Crystal; Symmetry; System; Theory; Remark; Specific surface energy [J/m²]
Y₃AlSe₂(001) slab; Immm; 19.0 Å film; HSE06 hybrid DFT; doubtful: it includes the strain energy of another functional's geometry; 1.01
GdS₂(001) slab; P2₁/c; 11.6 Å film; PET-OMat-S+D3(BJ) (machine-learned potential); -; 1.12
YInSe₃(010) slab; P2₁/m; 6.2 Å film; r2SCAN meta-GGA; -; 0.57
Ti₇Rh(100) slab; Immm; 7.7 Å film; HSE06 hybrid DFT; doubtful: it includes the strain energy of another functional's geometry; 2.11